DFT results

According to r2SCAN+rVV10, a-SnO2–Al2O3–In2O3 (74.2 mol% SnO2, 17 mol% Al2O3, 8.8 mol% In2O3) (remark: a learned potential made the glass) has a mass per unit volume of 5.920 g/cm3, a Young's modulus E of 142.794 GPa, an average cation coordination of 5.519, an average nearest-neighbor bond length of 2.021 angstrom and an energy of formation from the elements of -2.113 eV per atom. At the r2SCAN+rVV10 level, amorphous Zn44Ga28Sn28 oxide (remark: a learned potential made the glass) shows a mass per unit volume of 5.802 g/cm3, a Young's modulus E of 103.632 GPa, an average cation coordination of 4.802, an average nearest-neighbor bond length of 1.990 angstrom and an energy of formation from the elements of -1.754 eV per atom.